* orthorhombic Ba<sub>3</sub>MgO<sub>4</sub> (Pmmm): DFT-r2SCAN (remark: doubtful) electron effective mass 0.57 electron masses
* orthorhombic Mg<sub>2</sub>CdZnSe<sub>4</sub> (Pmm2): vdW-DF3-opt1 electron effective mass 0.13 electron masses
* hexagonal NaLiO<sub>2</sub> (P-6m2): DFT-r2SCAN electron effective mass 0.64 electron masses
* rhombohedral LiCdSeI (R3m): DFT-r2SCAN electron effective mass 0.17 electron masses
* tetragonal MgZnGeSiP<sub>4</sub> (I-4): AK13 electron effective mass 0.61 electron masses
* B4NP2As (R3m): DFT-r2SCAN (remark: doubtful: the gap is so narrow that the bands may be inverted) electron effective mass 0.30 electron masses
* Sc2SbAsO6 (R3m): DFT-r2SCAN electron effective mass 0.79 electron masses
* hexagonal CsLiSe (P-6m2): DFT-r2SCAN electron effective mass 0.33 electron masses
* monoclinic ScSb<sub>3</sub>Se<sub>4</sub>Te<sub>2</sub> (Pm): r²SCAN+D3(BJ) electron effective mass 0.57 electron masses
* Ba3Lu4O9 (R-3): SCAN+rVV10 electron effective mass 0.46 electron masses
* tetragonal PbCd<sub>4</sub>Se<sub>5</sub> (I-4): DFT-PBEsol electron effective mass 2.39 electron masses
* SrGeSb2O8 (C2/m): AM05 electron effective mass 0.37 electron masses
* RbScO2 (I-42d): DFT-PBEsol electron effective mass 0.45 electron masses
* trigonal AlPSiS (P3m1): GAM electron effective mass 0.57 electron masses
* rhombohedral KTlBa<sub>2</sub>Br<sub>6</sub> (R3): DFT-PBEsol electron effective mass 1.29 electron masses
* tetragonal YSi<sub>2</sub>NbO<sub>8</sub> (I-4): DFT-PBEsol (remark: doubtful) electron effective mass 4.53 electron masses
* tetragonal KCdPO<sub>4</sub> (I-4): DFT-PBEsol electron effective mass 0.56 electron masses
* monoclinic YSc<sub>2</sub>In<sub>3</sub>Se<sub>6</sub> (C2/m): r²SCAN+rVV10 (remark: doubtful) electron effective mass 0.72 electron masses
* triclinic HgGaAlTeSe<sub>3</sub> (P1): DFT-PBEsol electron effective mass 0.13 electron masses
* cubic Na<sub>3</sub>AsSe<sub>4</sub> (I-43m): PBEsol+D3(BJ) electron effective mass 0.81 electron masses
* ZnHg3S2Se2 (C2): DFT-HSE06 electron effective mass 0.06 electron masses
* tetragonal Sr<sub>2</sub>HfS<sub>4</sub> (I4/mmm): PBEsol+SOC (remark: doubtful) electron effective mass 0.23 electron masses
* Ba2GaTaO6 (P4/mmm): DFT (LDA) (remark: doubtful) electron effective mass 0.42 electron masses
* Ba2SmZrO6 (C2/m): DFT-HSE06 electron effective mass 1.80 electron masses